Simulation summary

LAK on r2SCAN geometries gives an O atom (neighbours Ga at 1.87 Å (which has 5 O), Ga at 1.90 Å (4 O), Zn at 1.98 Å (4 O); 3.96 Å from the defect) at an O vacancy (charge +2; the missing O was bonded to 1 In, 1 Ga and 1 Zn; nearest metals In at 2.2 Å, Ga at 2.5 Å, Zn at 2.7 Å, Zn at 3.0 Å and Ga at 3.8 Å) in amorphous In-Ga-Zn oxide (In:Ga:Zn = 1:3:2) (remark: such values missed their lab check; a learned potential made the glass; includes a lasting rearrangement of the glass) a C_Q(¹⁷O) of 4.64 MHz and an electric field gradient asymmetry parameter of 0.28.
r2SCAN with semicore states predicts that an In atom (bonded to 5 O at 2.04 to 2.19 Å) in amorphous In-Ga-Zn oxide (In:Ga:Zn = 4:2:3) (defect-free, quenched sample 2) (remark: such values missed their lab check, which had only other elements; a learned potential made the glass) has a ¹¹⁵In quadrupolar coupling constant C_Q of 248 MHz.
rev-vdW-DF2//r2SCAN+rVV10 gives SiHMe3 adsorbed on α-cristobalite SiO2(101) with 2.4 OSiMe3 and 2.4 OH per nm² (non-dissociative adsorption, θ = 0.61 nm⁻²) (remark: not checked against measurements; distant slab atoms move, so it may depend on the cell's size; one of several forms of this termination) an E_ads (negative for stable adsorption) of -0.36 eV.
optB88-vdW//rev-vdW-DF2 gives cod adsorbed on Al/Ir-terminated IrAl(110) (cod: 1,5-cyclooctadiene) (remark: the same calculation in rev-vdW-DF2 missed its lab check) an adsorption energy (negative values indicate binding) of -1.66 eV and a formation energy with CH4(g) and H2(g) as reference states of 6.46 eV.
HSE predicts that Ti on the C site in 3C-SiC (remark: a lower state may be missing; this method missed its lab check on levels) has a zero-phonon line (ZPL) for hole capture at q = +1 of 1.69 eV, an E_rel (h⁺ capture at q = +1) of 0.23 eV, a mean phonon energy ħω for hole capture at q = +1 of 84 meV, a lower bound on the HR factor for hole capture at charge +1 of 2.7, a ΔE_b (classical, nonradiative hole capture, q = +1) of 2.37 eV and a PL band maximum ħω_max for radiative capture of a VBM hole in charge state +1 of 1.46 eV.
HSE predicts that interstitial Ca in Si (ground-state configuration in each charge state) (remark: the spin is unsure; a charge isn't stable at this strain) has a charge transition level ε(+1/0) relative to the VBM at -2% biaxial strain in the (001) plane, most favorable defect orientation of 0.921 eV, a defect level E(+1/0) − E_v in the most stable orientation, uniaxially stressed along [110] to -1% strain of 1.041 eV and a defect level E(+1/0) − E_v in the most stable orientation, uniaxially stressed along [110] to +1% strain of 1.097 eV.
r2SCAN+rVV10 gives a 4-atom Ir cluster on graphene (lowest flat-lying form) a closest Ir···Ir contact within the cluster of 2.37 Å, a nearest-neighbor distance to a surface C atom of 2.12 Å, a total Bader charge of the cluster of 0.45 e, a Σm_Hirshfeld over the cluster atoms (spin only) of 1.8 μ_B and a binding energy of the cluster to the surface, relative to the free cluster in the same frozen geometry (positive if bound) of 0.51 eV.
HSE06 on r2SCAN+rVV10 geometries gives a vacant N site at the (21-30)-oriented 180° domain wall in w-AlN (IDB* with kinks 2.5 u.c. apart, migration step = shift of the existing kinks, q = +3, A_wall = 82 Å² per defect) (remark: not checked against measurements) a barrier to domain-wall motion in the defect-free reference, same wall area of 1.011 eV.
r²SCAN predicts that Cu on In's site in bixbyite In2O3 (space group Ia-3) (on the In site with 6 O neighbours at a mean 2.19 Å, net spin 2 μB at charge 0 and 1 μB at charge -1, in a metastable form at charge 0) (remark: the host also self-traps holes; such energies were too low in their lab check) has a vertical emission energy for recombination of a valence band hole with the defect in charge state -1 of 0.59 eV.
r²SCAN gives amorphous Ta2N with one added Ge atom (largest interstitial voids as initial sites, relaxed, arithmetic mean over sites) (remark: a learned potential made the glass) a QTAIM charge of Ge at the equilibrium position of -1.06 e, an atomic volume of Ge at its relaxed site from Bader analysis of 18.8 Å^3, an on-site magnetic moment of germanium in its relaxed configuration of 0.0 μ_B and a separation of the germanium atom from its closest neighbor in the relaxed state of 2.55 Å.
harmonic transition-state theory on RPBE//rev-vdW-DF2 predicts that the reaction Ru(PhEt)(chd)* → Ru(cyclo[C(CHCH3)CHCHCHCHCH])(chd)* + H* on Ru(0001) precovered with 7.5 O per nm² (1.59 nm² cell, PhEt: ethylbenzene, chd: 1,3-cyclohexadiene) (remark: may be too fast, as any rise to the separated fragments isn't counted; the reactant is unbound in this method, so this means little) has a log10 of the rate constant of the forward reaction in s⁻¹ at 200 °C of 7.6, a log10 of the rate constant of the forward reaction in s⁻¹ at 300 °C of 8.5 and a log10 of the rate constant of the forward reaction in s⁻¹ at 400 °C of 9.2.
HSE06-D3(BJ)//r2SCAN+rVV10 gives the etch step (*N)2(*NH)SiF + HF(g) → (*N)2SiF2···*NH2 (HF adding across the Si-N back bond (to *NH), with a neighbouring group of the surface as the proton's relay) on β-Si3N4(0001) with 6.0 OH and 6.0 NH per nm² (1.50 nm² cell) (remark: r2SCAN+rVV10 missed its lab check on barriers; the surface is metastable, as it has a lower form) an E(TS) − E(adsorbed reactants) of 1.31 eV, a transition-state energy minus the sum of the isolated reactant energies of 0.80 eV and an E_a,rev of 0.46 eV.